SnSi2Ge3 in I-4m2 was studied in LDA (remark: doubtful: the gap is so narrow that the bands may be inverted), where its hole conductivity effective mass (directional harmonic mean) equals 0.076 m₀.

Within r²SCAN, LaY₃Zr₄O₁₄ in R3̄m (remark: doubtful) is found to have a hole conductivity effective mass (directional harmonic mean) of 0.922 m₀.

A freestanding sheet of Pb₂SeSO₆ was studied in GGA-PBEsol, where its hole conductivity effective mass (directional harmonic mean) equals 6.329 m₀.

ordered ScIn₀.₅Ga₀.₅O₃ in R3 was studied in GGA-PBEsol (remark: doubtful), where its hole conductivity effective mass (directional harmonic mean) equals 1.477 m₀.

antimony oxysulfide in C2/m was studied in rev-vdW-DF2, where its hole conductivity effective mass (directional harmonic mean) equals 1.172 m₀.

ordered ZrNCl₀.₅Br₀.₅ in R3m was studied in PBE+D3(BJ), where its hole conductivity effective mass (directional harmonic mean) equals 0.968 m₀.

Within GLLB-SC, a sheet of Sn2BiSb3Te8 in Cm (1 layer) is found to have a hole conductivity effective mass (directional harmonic mean) of 0.185 m₀.

Within rev-vdW-DF2, CsSrBrCl₂ in P4mm (remark: doubtful) is found to have a hole conductivity effective mass (directional harmonic mean) of 1.998 m₀.

Within GGA-PBEsol, ordered Zn₀.₇₅Cd₀.₂₅Se₀.₅S₀.₅ in Pm is found to have a hole conductivity effective mass (directional harmonic mean) of 0.295 m₀ and a Zn₂SeS–Cd₂SeS mixing energy (Pmn21 endmembers as reference) of 8.770 meV atom⁻¹.

CaCdBi4O12 in Pm was studied in LDA, where its hole conductivity effective mass (directional harmonic mean) equals 2.718 m₀.

ferroelectric lithium metatantalate in R3c was studied in GGA-PBEsol (remark: doubtful), where its hole conductivity effective mass (directional harmonic mean) equals 1.871 m₀.

Within PBE+D3, K₂Na₅AgSe₄ in Cm is found to have a hole conductivity effective mass (directional harmonic mean) of 1.288 m₀.

Li4AlGa3C4 in P-43m was studied in r²SCAN+D3(BJ), where its hole conductivity effective mass (directional harmonic mean) equals 0.377 m₀ and its LiGaC–LiAlC mixing energy (F4̄3m endmembers as reference) equals -0.630 meV atom⁻¹.

ordered Cs₀.₂₅K₀.₇₅NaSe in P4̄3m was studied in r²SCAN, where its hole conductivity effective mass (directional harmonic mean) equals 3.376 m₀ and its highest zone-center phonon frequency of the computed cell equals 173.7 cm^-1.

Sb2S3 in R-3m was studied in r²SCAN+D3(BJ), where its hole conductivity effective mass (directional harmonic mean) equals 0.588 m₀.

A sheet of BiSbSeTe2 in P2/m (2 layers) was studied in optB88-vdW, where its hole conductivity effective mass (directional harmonic mean) equals 0.306 m₀.

Within PW91, a freestanding sheet of boron monoarsenide in P3m1 (3 layers) (remark: doubtful) is found to have a hole conductivity effective mass (directional harmonic mean) of 0.144 m₀.

Within rev-vdW-DF2, SnPBr in Cm (remark: doubtful) is found to have a hole conductivity effective mass (directional harmonic mean) of 0.314 m₀.

A freestanding sheet of germanous oxide in P4/nmm (2 layers) was studied in r²SCAN+rVV10, where its hole conductivity effective mass (directional harmonic mean) equals 1.886 m₀.

Hf2Ti2N4BrCl3 in Pm was studied in PBE+D3(BJ) (remark: doubtful), where its hole conductivity effective mass (directional harmonic mean) equals 0.448 m₀.

ordered In₀.₂₅Ga₀.₇₅AlO₃ in R3 was studied in GGA-PBEsol, where its hole conductivity effective mass (directional harmonic mean) equals 2.212 m₀.

Within mBJ, KNaH₂SeS in Pm is found to have a hole conductivity effective mass (directional harmonic mean) of 1.532 m₀.

Within GGA-PBEsol, Ti4SnGeO12 in C222 (remark: doubtful) is found to have a hole conductivity effective mass (directional harmonic mean) of 2.774 m₀.

Within LDA, ordered Cs₀.₅Li₁.₅S in P3̄m1 is found to have a hole conductivity effective mass (directional harmonic mean) of 2.610 m₀.

Within optB88-vdW, lead monoselenide in Cmcm (remark: doubtful) is found to have a hole conductivity effective mass (directional harmonic mean) of 0.231 m₀. Experiment gives PbSe (Fm-3m) a hole mass of 0.34 m_e (weighted average).

Within rev-vdW-DF2, a sheet of 2H-MoTe2 in P63/mmc (1 layer) is found to have a hole conductivity effective mass (directional harmonic mean) of 0.703 m₀.

Within GGA-PBEsol, Zn2InGaAl2O8 in C2/m (remark: doubtful) is found to have a hole conductivity effective mass (directional harmonic mean) of 2.057 m₀.

Within GGA-PBEsol, BaSc₂B₂O₇ in R32 (remark: doubtful) is found to have a hole conductivity effective mass (directional harmonic mean) of 2.480 m₀.

A freestanding sheet of Bi₃SbSeTe₅ in Cm (3 layers) was studied in r²SCAN+D3(BJ), where its hole conductivity effective mass (directional harmonic mean) equals 0.303 m₀.

ordered Si₀.₅Ge₁.₅As₂O in P1 was studied in GGA-PBEsol, where its hole conductivity effective mass (directional harmonic mean) equals 0.430 m₀ and its Si₂As₂O–Ge₂As₂O mixing energy (Cmc21 endmembers as reference) equals -2.876 meV atom⁻¹.

Within GGA-PBEsol, ordered Ba₂Hf₀.₅Zr₀.₅PbO₆ in I4/mmm (remark: doubtful) is found to have a hole conductivity effective mass (directional harmonic mean) of 0.839 m₀.

A sheet of InGa2Se2S in Cm (2 layers) was studied in r²SCAN+rVV10, where its hole conductivity effective mass (directional harmonic mean) equals 4.100 m₀.